Simulation summary

Crystal; Space group; Case; Functional; Result
Ag2 B2 Lu1 Na1 Pt6; P6/mmm, #191; (10-13) face; DFT-r2SCAN; surface formation energy 1.4 J m⁻²
Ca1 S5 Si2; Cmce, #64; -; DFT-HSE06; calculated E_g^dir 3.99 eV